Simulation summary

With r²SCAN, we obtain for rhombohedral KAc(SeO3)2 (space group R-3) a m_e* (∥ ab) of 1.5 m_e and an effective electron mass in the c direction of 5.6 m_e.
Calculations on Zr3RhIrIn3 (space group P-6) with r²SCAN yield a colour parameter L* of 80, a colour parameter a* of 0.00, a color parameter b* of 5 and a CIELAB chroma C* of 5.
Calculations on cubic NbMn4Zn (space group F-43m) with r²SCAN yield an electric field gradient (EFG) V_zz at niobium nuclei of -3.26 ×10²¹ V/m², a Nb quadrupolar asymmetry parameter η_Q of 0.00, a Nb quadrupolar coupling constant C_Q (absolute value) of 25.2 MHz, a highest nuclear quadrupole resonance frequency of niobium of 4.20 MHz, an electric field gradient (EFG) V_zz at manganese nuclei of -3.58 ×10²¹ V/m² and a Mn quadrupolar asymmetry parameter η_Q of 0.70.
With HSE, we obtain for C15H11ClO2 (space group P21) a calculated E_g of 4.91 eV.
With r²SCAN, we obtain for monoclinic La2N2Se (space group C2/c) a bulk/shear modulus ratio of 1.66, a longitudinal sound velocity of 4.89 km/s, a transverse sound velocity of 2.83 km/s, an average speed of sound of 3.14 km/s, a Debye characteristic temperature of 343 K and a minimum phonon thermal conductivity of 0.79 W m⁻¹ K⁻¹.
With r²SCAN, we obtain for tetragonal YZr2Ti2 (space group P4/mbm) an imaginary dielectric function ε_2 (interband only) at 3 eV of 15 and an imaginary dielectric function ε_2 (interband only) at 5 eV of 6.9.
With r²SCAN, we obtain for tetragonal Rb3GeF7 (space group P4/mbm) a cell volume per atom of 17.1 Å3/atom.
With r2SCAN+rVV10, we obtain for rhombohedral Rb2ZnGeCl6 (space group R-3) a nearest-neighbour Zn–Cl distance of 2.45 Å, a nearest-neighbour Ge–Cl distance of 2.61 Å and a nearest-neighbour Rb–Cl distance of 3.43 Å.
With r²SCAN, we obtain for orthorhombic Mg2Pt2ZnSi (space group Ibam) a real permittivity ε′ at 633 nm of -11 and an ε_2 at 633 nm of 20.
With r²SCAN, we obtain for orthorhombic Ce2AcUS8 (space group Pmmm) a cell volume per atom of 24.4 Å3/atom.
Calculations on Li2PO2N (space group Cmc21) with r2SCAN shifted to the HSE06 gap yield a refractive index n along [100] at λ = 589 nm of 1.67, a refractive index along the b axis at 589 nm of 1.70 and a real part of the refractive index for E ∥ c at 589 nm of 1.73.
Calculations on tetragonal LaPt2CuZn (space group I-4m2) with r²SCAN (remark: metallic, and in good metals electrons carry most of the heat) yield a bulk/shear modulus ratio of 5.23, a longitudinal sound velocity of 3.63 km/s, a transverse sound velocity of 1.42 km/s, an average speed of sound of 1.61 km/s, a Debye characteristic temperature of 180 K and a minimum phonon thermal conductivity of 0.51 W m⁻¹ K⁻¹.
With r2SCAN+rVV10, we obtain for tetragonal MnAl2Te4 (space group P-42m) a formation energy from the elements of -0.54 eV per atom.
With r²SCAN, we obtain for orthorhombic SrB2S4 (space group Cccm) an electron effective mass m* of 0.62 m_e.
Calculations on monoclinic ScPd8Bi2 (space group C2/m) with r²SCAN yield a 400–700 nm absorption cross section per volume of a sphere in water in the small-particle limit of 14 μm²/μm³ and a 700–1350 nm absorption cross section per volume of a sphere in water in the small-particle limit of 4.6 μm²/μm³.
With r²SCAN, we obtain for trigonal Zr6CO (space group P-31c) an elastic modulus c11 of 197 GPa, an elastic modulus c12 of 114 GPa, an elastic modulus c13 of 83.5 GPa, an elastic modulus c33 of 237 GPa, an elastic modulus c44 of 72.1 GPa and an elastic modulus c15 of -9.1 GPa.